According to r2SCAN+rVV10, the (110) face of BaO6Br2 (space group C2/c) (12.3 Å thick film) has an ionisation energy of 6.8 eV. According to rMS-RPBEl, the (100) face of YTi2Al4 (space group I4/mmm) (10.3 Å thick film) has a workfunction of 4.3 eV. At the HSE06 hybrid DFT level, Au3Ag (space group P63/mmc) (remark: doubtful) shows a density of states within about 0.4 eV of the Fermi energy of 0.180 states/eV per atom. At the r2SCAN meta-GGA level, the (010) face of Ta5Rh (space group Cmmm) (6.8 Å thick film) shows a density of states within about 0.2 eV of the Fermi energy of 0.993 states/eV per atom. According to r2SCAN meta-GGA, Ge substituting for In (14-fold site) in LaY2In3 (space group P4/mmm) (1 in 12) has a density of states within about 0.4 eV of the Fermi energy of 0.622 states/eV per atom. According to r2SCAN+D3(BJ)+SOC, the (11-20) face of LaScSe2 (space group R-3m) (4.0 Å thick film) has a calculated band gap of 0.0 eV. At the PET-OMat-S (machine-learned potential) level, Ca4Au6In2Al7Ga (space group I-42m) shows an aggregate shear-wave velocity VS of 1.747 km s⁻¹ and a θD from elastic constants of 211.5 K. According to PBEsol+SOC, a Gd_La center (site 1 of 2) in La2W2O9 (space group P-1) (substituted fraction x = 1/4) has a total spin magnetic moment of the cell of 6.954 Bohr magnetons, a maximum spin magnetic moment on a single atom of 6.744 Bohr magnetons and a maximum on-site orbital magnetic moment (absolute value) of 0.018 Bohr magnetons. According to DFT (PBEsol), SrHOI (space group P63mc) has an electron effective mass m* of 0.32 m₀. According to DFT (PBEsol), Al substituting for Zn in RuZn4 (space group I4/m) (1 in 20) has a density of states within about 0.4 eV of the Fermi energy of 0.394 states/eV per atom. At the PET-MAD-S 1.6 (machine-learned potential) level, FrCsAu6Se4 (space group C2/m) shows an aggregate shear-wave velocity VS of 0.848 km s⁻¹ and a θD from elastic constants of 89.59 K. At the r2SCAN meta-GGA level, a Mg_Ag center (site 2 of 3) in Pt3Ag5 (space group P4/mmm) (substituted fraction x = 1/20) shows a density of states within about 0.4 eV of the Fermi energy of 0.680 states/eV per atom.